Calculated properties

Task: estimate the MACE-MPA-0 (machine-learned potential) result for trigonal SnGe₄Si (space group P3m1) (-2.25% biaxial strain in the (11-20) plane) (remark: without LO-TO splitting).
Answer: ω_max(Γ) 344 cm^-1